DFT results

Mg₂BeHgZn₂TeS₅ (space group P1) was studied in PBEsol, where its mean electronic relative permittivity equals 6.348 and its long-wavelength refractive index (mean over directions) equals 2.519.

AlSnTe₃ (space group P-31m) was studied in HSE06, where its calculated band gap equals 1.0 eV.

Within Stillinger-Weber (force field), Hg2Cd2Se3Te (space group Pm) (-0.75% biaxial strain in the (100) plane) is found to have an energy relative to the unstrained cell of 0.947 meV/atom and a mean in-plane stress, positive in tension of -0.692 GPa.

Within SOGGA11-X, zinc telluride (ZnTe) (space group P6₄22) (remark: doubtful: it includes the strain energy of another functional's geometry) is found to have an energy relative to the zinc blende structure of 217.6 meV/atom.

As measured, H2 (solid, P63/mmc) at ambient pressure has an optical gap of 11.1 eV (solid hydrogen, absorption edge, approximate). hydrogen (H) (space group I4/mmm) (pressure: 3 GPa) was studied in HSE06+D3 (remark: doubtful: two programs disagree under rVV10), where its calculated band gap equals 9.4 eV.

Zr4N2SbS (space group P-6m2) was studied in SevenNet-0 (machine-learned potential), where its volume equals 16 Å³/atom.

Within evGW@r2SCAN, GePtS₂Se₂ (space group Imm2) is found to have a calculated smallest direct gap of 1.282 eV.

SrZnAgSn2 (space group I-4m2) was studied in PBEsol, where its resistivity times mean free path, ρλ (along c) equals 27.43 10⁻¹⁶ Ω m².

Within MS-PBEl, Au₃AlGa₂O₆ (space group C2/m) (remark: doubtful: the gap is so narrow that the bands may be crossed or inverted) is found to have a calculated band gap of 0.1 eV.

MnFeZnAl₃ (space group I4/mmm) was studied in PET-OMat-S (machine-learned potential) (remark: doubtful: it relaxed to a cell whose proportions differ from the given one's by over 8%), where its shear modulus (Hill average) equals 40.47 GPa, its Young's modulus (Hill average) equals 109.4 GPa, its elastic constant C11 equals 236.5 GPa, its elastic constant C12 equals 71.81 GPa, its elastic constant C13 equals 106.0 GPa and its elastic constant C33 equals 119.0 GPa.

Within BEEF-vdW, NiIr₇ (space group Fm-3m) is found to have a net magnetic moment of 0.3 μB/atom.

Within r2SCAN, Rb₂LuGaBr₆ (space group R-3) is found to have a volume of 36 Å³/atom.

PTeS (space group C2/m) was studied in PET-OMAD-S (machine-learned potential), where its lowest optical phonon at the zone centre (negative if imaginary) equals -87.14 cm⁻¹.

Ti₃WAl₄ (space group C2) was studied in MACE-MPA-0 (machine-learned potential), where its formation energy equals -0.3 eV/atom.

Within r2SCAN, Nb₆CN₅ (space group P-3m1) is found to have a calculated band gap of 0.0 eV.

Sr2Li2SSeF2 (space group P4mm) was studied in r2SCAN, where its calculated band gap equals 3.9 eV.

Within PET-MAD-S 1.6 (machine-learned potential), Nb₃Mo₅ (space group P4mm) is found to have an elastic constant C44 of 54.22 GPa, a Poisson's ratio (Hill average) of 0.305, a longitudinal speed of sound in a polycrystal of 5.121 km/s, a transverse speed of sound in a polycrystal of 2.710 km/s and an elastic Debye temperature of 353.5 K.

Ag₂ZnGeTe₄ (space group I-4) was studied in PBEsol, where its bulk modulus equals 49 GPa.

Mg6TaNbN6 (space group Amm2) was studied in HSE06 (remark: doubtful: it includes the strain energy of another functional's geometry), where its energy of mixing from Mg3TaN3 and Mg3NbN3 in the Cmcm structure equals 0.019 meV/atom.

HfCuSi₂ (space group P4/nmm) (biaxially strained by +2.4% in the (001) plane) was studied in r2SCAN, where its density of states within about 0.2 eV of the Fermi level equals 0.402 states/eV per atom, its energy relative to the unstrained cell equals 12.68 meV/atom and its mean in-plane stress, positive in tension equals 5.425 GPa.

yttrium oxytelluride (Y₂O₂Te) (space group I4/mmm) (biaxially strained by -1.6% in the (110) plane) was studied in PBEsol, where its strain normal to the (110) plane equals 0.864 %.

HgCdSe2 (space group Cm) was studied in Stillinger-Weber (force field), where its lowest optical phonon at the zone centre (negative if imaginary) equals 53.25 cm⁻¹.

Within PBEsol, ordered Sn₀.₂₅Si₀.₁₂₅Ge₀.₆₂₅ (space group Cm) is found to have a lowest optical phonon at the zone centre (negative if imaginary) of 43.11 cm⁻¹.

CsCaLaCl6 (space group P312) was studied in r2SCAN+SOC (remark: doubtful), where its hole mass (harmonic mean over directions) equals 2.023 m_e.